{"formula": "CaF2", "sg": "Fm-3m", "case": "fluorite structure, uniaxial tension along [100], all other stress components relaxed", "xc": "r²SCAN", "remark": "past the first instability in r2SCAN", "distance between the F-F neighbours that the load stretches most (at 27.5% tensile strain) [Å]": 3.465, "distance between the F-F neighbours that the load stretches most (at 30% tensile strain) [Å]": 3.533, "distance between the F-F neighbours that the load stretches most (at 32.5% tensile strain) [Å]": 3.601, "distance between the F-F neighbours that the load stretches most (at 35% tensile strain) [Å]": 3.669, "distance between the F-F neighbours that the load stretches most (at 37.5% tensile strain) [Å]": 3.737, "distance between the F-F neighbours that the load stretches most (at 40% tensile strain) [Å]": 3.804}